Calculated properties

crystal; theory; remark; chemisorption or physisorption energy (negative if bound) [eV]; ΔEf [HCl(g)/SiH4(g)/HI(g)/H2(g) reference] [eV]
SiCl3I/RhSi(011) (MnP-type, Si-terminated, axes b < a < c); optB88-vdW//rev-vdW-DF2; the same calculation in rev-vdW-DF2 missed its lab check; -0.76; -3.85